DFT results

Task: estimate the r2SCAN on r2SCAN+rVV10 geometries result for a C atom (in C14H17Ru; bonded to 2 H and C, and to 2 Ru of the surface) of the adsorbed product of the step Ru(EtCp)2 → C14H17Ru* + H* (Ru(EtCp)2 dissociates at a C-H bond of an ethyl's CH3) on Ru(0001) with a quarter monolayer of atomic oxygen adsorbed at hcp hollows in a (2×2) arrangement (coverage = 0.99/nm2) (remark: the product may have lower forms).
Answer: Bader charge on C in the ground state -0.24 e, Bader charge on C in the core-hole state, including the charge of the hole -1.08 e and change in adsorbate Bader electron population from the ground state to the core-hole state (overestimates electron transfer) 0.72